Within PBEsol, Ba2SrTi3O9 (Amm2) is found to have a mean electron mass of 0.64 m_e.

In2PI (P-6m2) was studied in LDA (VWN) (remark: doubtful), where its mean electron mass equals 1.56 m_e.

Within LAK, ordered Sn0.25Si0.75O2 (C2) (with the lattice vectors of GeSi3O8) is found to have a mean electron mass of 0.62 m_e.

Within PBE, SnPbZr2O6 (Pmm2) (-0.75% [010] uniaxial strain) is found to have a mean electron mass of 0.36 m_e.